First-principles data

Formula, System, Theory, Remark, +2/0 transition energy above the valence-band top of single-layer WS2 [eV], Trap depth ε(+2/0) below the monolayer WS2 CBM [eV], Fermi level above the amorphous HfO2 VBM at which charge states +2 and 0 have equal formation energy [eV], (+2/0) charge transition level below the CBM of amorphous HfO2 [eV]
O vacancy near the interface of amorphous HfO2 on single-layer WS2, "1.6 Å from interface 2 in a-HfO2, coordinated by 3 Hf", HSE06+D3(BJ), one site in one model; one charge is only metastable; the defect moves or rebonds away from this site; not converged with the cell's size; a lower structure may be missing; this method missed its lab check, 3.22, -1.16, 4.56, 0.99